{"formula": "rhombohedral Sc8SeSi4Te3", "sg": "R-3m, No. 166", "xc": "PET-OMat-S (machine-learned potential)", "Debye temperature from elastic wave velocities [K]": 350.8}
{"formula": "orthorhombic NbTaW2", "sg": "Immm, No. 71", "xc": "DFT (PBEsol)", "Debye temperature from elastic wave velocities [K]": 295.0}
{"formula": "monoclinic Ca2GaIrRh", "sg": "C2, No. 5", "xc": "DFT (PBEsol)", "Debye temperature from elastic wave velocities [K]": 284.4}
{"formula": "La3Al2Ge4", "sg": "C2/m", "xc": "PET-OMAD-S (machine-learned potential)", "Debye temperature from elastic wave velocities [K]": 236.6}
{"formula": "tetragonal GeHf2Si", "sg": "P4/mmm, No. 123", "xc": "DFT-LDA", "Debye temperature from elastic wave velocities [K]": 281.0}
{"formula": "orthorhombic AsHfMg", "sg": "Fmmm, No. 69", "xc": "DFT (PBEsol)", "Debye temperature from elastic wave velocities [K]": 299.2}
{"formula": "orthorhombic Al3CoNi4", "sg": "Cmmm, No. 65", "xc": "SevenNet-0 (machine-learned potential)", "Debye temperature from elastic wave velocities [K]": 424.1}
{"formula": "orthorhombic Nb2Pd2Pt", "sg": "Cmcm, No. 63", "xc": "SevenNet-0 (machine-learned potential)", "Debye temperature from elastic wave velocities [K]": 186.9}
{"formula": "rhombohedral CaLi4Sb2", "sg": "R-3m, No. 166", "xc": "DFT (PBEsol)", "Debye temperature from elastic wave velocities [K]": 335.9}
{"formula": "monoclinic Co2Ni3Pt4", "sg": "C2/m, No. 12", "xc": "PET-OMat-S (machine-learned potential)", "Debye temperature from elastic wave velocities [K]": 342.1}
{"formula": "Co3AlSi5", "sg": "C2/c", "xc": "DFT (PBEsol)", "Debye temperature from elastic wave velocities [K]": 507.8}
{"formula": "tetragonal AsLaO8ScV", "sg": "I-4m2, No. 119", "xc": "PET-MAD-S 1.6 (machine-learned potential)", "Debye temperature from elastic wave velocities [K]": 456.7}
{"formula": "monoclinic AsB5P2Sb2", "sg": "C2, No. 5", "xc": "PET-MAD-S 1.6 (machine-learned potential)", "Debye temperature from elastic wave velocities [K]": 651.4}
{"formula": "RuPt5", "sg": "Amm2", "xc": "SevenNet-0 (machine-learned potential)", "Debye temperature from elastic wave velocities [K]": 202.2}
{"formula": "orthorhombic AlGa2Ni", "sg": "Cmcm, No. 63", "xc": "DFT (PBEsol)", "Debye temperature from elastic wave velocities [K]": 370.3}
{"formula": "monoclinic GaIn5Sb6", "sg": "C2, No. 5", "xc": "DFT (PBEsol)", "Debye temperature from elastic wave velocities [K]": 201.6}